{"compound": "reaction [TaO(OH)₃(H₂O)₂] + C₄H₄O₄ ⇌ [Ta(C₄H₂O₄)(OH)₃(H₂O)] + 2 H₂O in aqueous solution", "system": "ligand, in any protonation state: maleate", "method": "ωB97M-V/SMD//B3LYP-D4 with 12 explicit outer waters", "remark": "not checked against measurements, and ωB97M-V/SMD's mean absolute error on binding constants is 1.8 log units", "logarithm of the equilibrium constant (log_10 K) at 25 °C": 3.2, "standard Gibbs free energy of reaction at 25 °C [kJ mol⁻¹]": -18.0}
{"compound": "the aqueous equilibrium [Zr(OH)2(H2O)6]²⁺ + NH3 ⇌ [Zr(NH3)(OH)2(H2O)5]²⁺ + H2O", "method": "PBE0-D3(BJ)/SMD//B3LYP-D4 with no outer waters", "remark": "not checked against measurements, and ωB97M-V/SMD's mean absolute error on binding constants is 8.1 log units", "logarithm of the equilibrium constant (log_10 K) at 25 °C": 3.5}
{"compound": "reaction [Ti(OH)₄(H₂O)₂] + C₂H₆O₂ ⇌ [Ti(C₂H₅O₂)(OH)₃] + 3 H₂O in aqueous solution", "system": "ligand, in any protonation state: ethylene glycol", "method": "ωB97M-V/SMD//B3LYP-D4 with 12 explicit outer waters plus a DLPNO-CCSD(T) correction found without them", "remark": "not checked against measurements, and ωB97M-V/SMD's mean absolute error on binding constants is 1.8 log units", "logarithm of the equilibrium constant (log_10 K) at 25 °C": 3.9}
{"compound": "aqueous equilibrium [Zr(OH)4(H2O)2] + HSO3⁻ + H⁺ ⇌ [Zr(SO3)(OH)2(H2O)4]", "system": "ligand, in any protonation state: sulfite", "method": "ωB97M-V/SMD//B3LYP-D4 with no outer waters and a literature proton hydration energy", "remark": "not checked against measurements, and ωB97M-V/SMD's mean absolute error on binding constants is 8.1 log units", "logarithm of the equilibrium constant (log_10 K) at 25 °C": 6.1, "standard Gibbs free energy of reaction at 25 °C [kJ mol⁻¹]": -34.7}
{"compound": "aqueous equilibrium [AsO2(HO2)2]⁻ + H2O2 + H2O ⇌ [As(HO2)3(OH)3]⁻", "system": "ligand, in any protonation state: peroxide", "method": "ωB97M-V/SMD//B3LYP-D4 with 12 explicit outer waters", "remark": "not checked against measurements, and ωB97M-V/SMD's mean absolute error on binding constants is 1.8 log units", "logarithm of the equilibrium constant (log_10 K) at 25 °C": -0.6, "standard Gibbs free energy of reaction at 25 °C [kJ mol⁻¹]": 3.4}
{"compound": "aqueous-phase ligand substitution step [SiF₃(OH)₃]²⁻ + HF ⇄ [SiF₄(OH)₂]²⁻ + H₂O", "method": "r2SCAN-D4/SMD//B3LYP-D4 with no outer waters", "remark": "not checked against measurements, and ωB97M-V/SMD's mean absolute error on binding constants is 8.1 log units", "logarithm of the equilibrium constant (log_10 K) at 25 °C": 12.5}
{"compound": "exchange reaction C₂H₂O₄ + [SiO(OH)₃]⁻ ⇌ H₂O + [Si(C₂O₄)(OH)₃]⁻ in aq. solution", "system": "ligand, in any protonation state: oxalate", "method": "ωB97M-V/SMD//B3LYP-D4 with 12 explicit outer waters", "remark": "not checked against measurements, and ωB97M-V/SMD's mean absolute error on binding constants is 1.8 log units", "logarithm of the equilibrium constant (log_10 K) at 25 °C": 5.0, "standard Gibbs free energy of reaction at 25 °C [kJ mol⁻¹]": -28.8}
{"compound": "aqueous-phase ligand substitution step [MoO₃(C₂H₄NO₂)(OH)]²⁻ + C₂H₅NO₂ ⇄ [MoO₃(C₂H₄NO₂)₂]²⁻ + H₂O", "system": "ligand, in any protonation state: glycinate", "method": "r2SCAN-D4/SMD//B3LYP-D4 with no outer waters", "remark": "not checked against measurements, and ωB97M-V/SMD's mean absolute error on binding constants is 8.1 log units", "logarithm of the equilibrium constant (log_10 K) at 25 °C": 3.0}
{"compound": "the aqueous equilibrium [Hf(OH)6]²⁻ + Cl⁻ + H⁺ ⇌ [HfCl(OH)5]²⁻ + H2O", "method": "ωB97M-V/SMD//B3LYP-D4 with no outer waters and a literature proton hydration energy", "remark": "not checked against measurements, and ωB97M-V/SMD's mean absolute error on binding constants is 8.1 log units", "logarithm of the equilibrium constant (log_10 K) at 25 °C": 13.4, "standard Gibbs free energy of reaction at 25 °C [kJ mol⁻¹]": -76.4}
{"compound": "the aqueous equilibrium [MoO4]²⁻ + C6H6O2 ⇌ [MoO3(C6H4O2)]²⁻ + H2O", "system": "ligand, in any protonation state: catecholate", "method": "ωB97M-V/SMD//B3LYP-D4 with 12 explicit outer waters", "remark": "not checked against measurements, and ωB97M-V/SMD's mean absolute error on binding constants is 1.8 log units", "logarithm of the equilibrium constant (log_10 K) at 25 °C": -0.5, "standard Gibbs free energy of reaction at 25 °C [kJ mol⁻¹]": 3.1}
{"compound": "reaction [TaO(OH)₃(H₂O)₂] + C₆H₈O₇ ⇌ [Ta(C₆H₆O₇)(OH)₃(H₂O)] + 2 H₂O in aqueous solution", "system": "ligand, in any protonation state: citrate", "method": "r2SCAN-D4/SMD//B3LYP-D4 with 12 explicit outer waters", "remark": "not checked against measurements, and ωB97M-V/SMD's mean absolute error on binding constants is 1.8 log units", "logarithm of the equilibrium constant (log_10 K) at 25 °C": 5.5}
{"compound": "complexation reaction [Sb(OH)₃] + H₄SiO₄ → [Sb(H₃SiO₄)(OH)₂(H₂O)] in water", "system": "ligand, in any protonation state: silicate", "method": "r2SCAN-D4/SMD//B3LYP-D4 with 12 explicit outer waters", "remark": "not checked against measurements, and ωB97M-V/SMD's mean absolute error on binding constants is 1.8 log units", "logarithm of the equilibrium constant (log_10 K) at 25 °C": -2.4}
{"compound": "aqueous equilibrium [MoO3(H2SiO4)]²⁻ + H4SiO4 + H2O ⇌ [MoO3(H3SiO4)2(H2O)]²⁻", "system": "ligand, in any protonation state: silicate", "method": "ωB97M-V/C-PCM//B3LYP-D4 with no outer waters", "remark": "not checked against measurements, and ωB97M-V/SMD's mean absolute error on binding constants is 8.1 log units", "logarithm of the equilibrium constant (log_10 K) at 25 °C": 1.0}
{"compound": "the aqueous equilibrium [SiO(OH)3]⁻ + H4SiO4 ⇌ [Si(H2SiO4)(OH)3]⁻ + H2O", "system": "ligand, in any protonation state: silicate", "method": "PBE0-D3(BJ)/SMD//B3LYP-D4 with no outer waters", "remark": "not checked against measurements, and ωB97M-V/SMD's mean absolute error on binding constants is 8.1 log units", "logarithm of the equilibrium constant (log_10 K) at 25 °C": 3.5}
{"compound": "aqueous conversion of [VOF(OH)(H₂O)₃]⁺ and HF into [VOF₂(H₂O)₃]⁺ and H₂O", "method": "r2SCAN-D4/SMD//B3LYP-D4 with no outer waters", "remark": "not checked against measurements, and ωB97M-V/SMD's mean absolute error on binding constants is 8.1 log units", "logarithm of the equilibrium constant (log_10 K) at 25 °C": 1.3}
{"compound": "complexation reaction [Hf(OH)₄(H₂O)₂] + HF → [HfF(OH)₃(H₂O)₃] in water", "method": "PBE0-D3(BJ)/SMD//B3LYP-D4 with 12 explicit outer waters", "remark": "not checked against measurements, and ωB97M-V/SMD's mean absolute error on binding constants is 1.8 log units", "logarithm of the equilibrium constant (log_10 K) at 25 °C": 5.4}